First-principles data

[PBE] V5MoSi2 (P42/nnm): volumetric mass density = 6.36 g/cm^3, decomposition energy (negative if stable) = -4 meV per atom, cohesive energy (E_coh) = 5.77 eV per atom, electronic DOS g(EF) = 1.30 per eV per atom
[PBE] PrNiGe (I41md): shear modulus = 35 GPa, E = 93 GPa